DFT results

At the r2SCAN level, Ca3MgIn12 (P4/mmm) shows an elastic constant (C11) of 66.3 GPa, an elastic constant (C12) of 32.6 GPa, an elastic constant (C13) of 30.0 GPa, an elastic constant (C33) of 64.2 GPa, an elastic constant (C44) of 22.3 GPa and an elastic constant (C66) of 23.4 GPa. According to r2SCAN, Ca3ZnAl (Cmcm) has an elastic constant (C44) of 25.7 GPa, an elastic constant (C55) of 12.2 GPa and an elastic constant (C66) of 23.7 GPa.